Simulation summary

formula  method  remark  result
ZrHfOxNy glass (Zr:Hf = 62:38, O:N = 57:43)  r2SCAN with HSE06's shift  a learned potential made the glass  theoretical optical band gap (Tauc) 3.17 eV; refractive index (633 nm) 2.516
amorphous Co64Zr11Nb5B20  r2SCAN meta-GGA  a learned potential made the glass  mass density 8.050 g/cm3; mean coordination number 11.9; mean nearest-neighbour bond distance 2.511 Å; formation energy per atom (E_form) -0.0872 eV per atom